First-principles data

According to LDA, monoclinic K$_2$Li$_2$PtO$_4$ (C2/m) (-0.5% axial strain in the [001] direction) has a theoretical minimum direct band gap of 1.375 eV. At the r2SCAN-L level, monoclinic BiGaO$_3$ (Cm) shows a theoretical minimum direct band gap of 3.152 eV. At the DSH level, orthorhombic Mg$_2$C$_3$ (Pnnm) ((001) plane strained biaxially by -2.4%) shows a theoretical minimum direct band gap of 4.375 eV. At the PBEsol level, orthorhombic ordered YSc$_{0.5}$In$_{0.5}$N$_2$ (Pmmm) (at a pressure of 5 GPa) shows a theoretical minimum direct band gap of 0.605 eV. According to HSE06+D3, ZrTeS4 (P2/m) (+3.6% shear strain between [100] and [010]) has a theoretical minimum direct band gap of 1.614 eV, an E(ε) − E(0) of 0.482 meV/atom and a tangential stress of 0.182 GPa. According to GW (G0W0 from HSE06), SrPbN2 (I-42d) has a theoretical minimum direct band gap of 1.331 eV. At the GW (G0W0 from r2SCAN) level, InAl3P2As2 (Pmm2) shows a theoretical minimum direct band gap of 2.088 eV. At the r2SCAN0 level, rhombohedral TiSnPtS$_6$ (R3) (at a pressure of 8 GPa) shows a theoretical minimum direct band gap of 1.878 eV. According to rSCAN, chalcopyrite ZnGeP2 (I-42d) (-1% biaxial strain in the (110) plane) has a theoretical minimum direct band gap of 1.499 eV. Experiment gives unstrained ZnGeP2 (I-42d) a smallest direct gap of 2.39 eV (300 K, reflectance spectra). According to TM, orthorhombic CsAlSeS (Ama2) (+1% axial strain in the [001] direction) has a theoretical minimum direct band gap of 3.231 eV. At the HSE06 level, tetragonal ordered Cs$_{0.25}$Rb$_{0.5}$K$_{0.25}$H (P4/mmm) shows a theoretical minimum direct band gap of 3.164 eV. At the HISS level, monoclinic ordered Al$_{0.5}$Ga$_{0.5}$As$_{0.5}$Sb$_{0.5}$ (Cc) shows a theoretical minimum direct band gap of 2.025 eV. At the HSE06 level, tetragonal ordered Ge$_{0.25}$Si$_{0.75}$C (P$\bar{4}$m2) (uniaxial ε_[001] = +3%, ε$_⊥$ = 0) shows a theoretical minimum direct band gap of 2.454 eV. According to CAM-B3LYP, SnHg2TeSSe (P21) (at 1 GPa) has a theoretical minimum direct band gap of 3.803 eV. According to HSE06, PbZn3STe3 (R3m) has a theoretical minimum direct band gap of 1.154 eV. At the HSE06+D3(BJ) level, trigonal ordered ZrS$_{0.25}$Se$_{1.75}$ (P3m1) shows a theoretical minimum direct band gap of 1.720 eV.